Q: What does band alignment (HSE06, as a correction to r2SCAN+U+rVV10) give for the (111) surface of MgMo2O4 (space group Fd-3m) (remark: about 1.5 eV more on a face of like energy)?
A: The HSE06 valence band offset (hole barrier) from GaAs at the most stable surface is -1.74 eV and the lowest carrier injection barrier from GaAs calculated with the HSE06 hybrid functional is -1.74 eV.